Simulation summary

Formula, Space group, Case, Method, Result
Si3CSn2, Cm, "neutral C vacancy defect, 36-atom supercell, referenced to the pure elements", DFT (PBEsol), formation energy E_f -0.02 eV
RbLiBr2 (rubidium lithium bromide), Immm, "(100) facet, 10.7 Å thin film", hybrid DFT (HSE06), calculated band gap 5.02 eV